- beta-chromium(III) phosphate (001), terminated by a half layer of Cr, with O beneath: r²SCAN+U specific surface energy 1.33 J/m^2
- K2In2B2P4O16(OH)2 (120) (space group P-1), O-terminated, with O and O beneath: r²SCAN specific surface energy 0.58 J/m^2